Calculated properties

α-quartz silica, Si-site As complexed with Si-site P, charge -1, spin 1/2, about C1 symmetry, nucleus: O with 1 Si at 1.59 Å and 1 As at 1.82 Å, 1.82 Å from the atom with the most spin by HSE06 hybrid DFT (remark: this charge is never the stable one) → smallest-magnitude principal value of the ¹⁷O hyperfine tensor -0.65 MHz, ¹⁷O HFC principal value A_ii (second largest in magnitude) -1.27 MHz, largest-magnitude principal value of the ¹⁷O hyperfine tensor -21.3 MHz, core correction A_1c to the ¹⁷O Fermi-contact hyperfine coupling 4.72 MHz